First-principles data

4H-SiC (P63mc), F on C's site next to Mg on Si's site, 4H polytype, charge -1, on the C site with 4 Si at 1.89 Å and the Si site with 4 C at 1.89 to 1.90 Å
functional: DFT (r2SCAN)
C Bader charge averaged over 2 atoms located 2.3 Å from the center of the defect: -2.75 e
Bader effective charge of an individual Si atom at a distance of 2.5 Å from the defect center: 2.86 e
Si Bader charge averaged over 2 atoms located 2.7 Å from the center of the defect: 2.02 e
Bader effective charge of an individual C atom at a distance of 2.8 Å from the defect center: -2.76 e
Si Bader charge averaged over 2 atoms located 2.9 Å from the center of the defect: 2.75 e
C Bader charge averaged over 2 atoms located 3.1 Å from the center of the defect: -2.76 e

hydroxylated monoclinic ZrO2(-111) surface (4.5 bridging OH/nm²), C atom (bonded to N and 2 C; C-N 1.35 Å, C-C 1.40 to 1.41 Å) of intact adsorbed benzotriazole, surface coverage 0.75 nm⁻²
functional: r2SCAN on r2SCAN+rVV10 geometries
remark: at best metastable, as a reacted form is lower; a bond of the surface opens
Bader effective charge of carbon in the ground state: 0.38 e
net Bader charge of the core-ionized carbon atom, core-hole charge included: -0.79 e
ΔN_Bader of the adsorbate (core-hole state minus ground state, overestimates charge transfer): 0.12

bare W(110), C atom (bonded to 2 O and C, and to W of the surface) of intact adsorbed CF3COOH, coverage 0.88 per nm²
functional: r2SCAN on r2SCAN+rVV10 geometries
Bader effective charge of carbon in the ground state: 0.68 e
net Bader charge of the core-ionized carbon atom, core-hole charge included: -0.07 e
ΔN_Bader of the adsorbate (core-hole state minus ground state, overestimates charge transfer): 0.63

bare zinc-blende ZnS(110), C atom (bonded to H, N and C; one of 2 alike) of intact adsorbed pyridine, surface coverage 0.82 nm⁻²
functional: r2SCAN on r2SCAN+rVV10 geometries
Bader effective charge of carbon in the ground state: 0.47 e